First-principles data

HSE06 run on Sr4H3F5 (#215) (remark: doubtful: it includes the strain energy of another functional's geometry) finished: formation energy referenced to the Fm-3m phases of SrF2 and SrH2 = 4.595 meV atom⁻¹